{"formula": "As-vacancy defect near the Al₂O₃–In₀.₅Ga₀.₅As(001) (cation-terminated) interface", "case": "Al₂O₃ on the lower cation-terminated (001) side of In₀.₅Ga₀.₅As, interface 2, site 7.9 Å into the In₀.₅Ga₀.₅As with a coordination shell of 2 Ga and 2 In", "xc": "r2SCAN meta-GGA", "remark": "one site in one model; one charge is only metastable; the defect moves or rebonds away from this site; includes a wider rearrangement of the stack; not converged with the cell's size; the same calculation in HSE06 missed its lab check", "thermodynamic charge-state transition energy (-2/-3) from the valence band top of In₀.₅Ga₀.₅As [eV]": 0.74}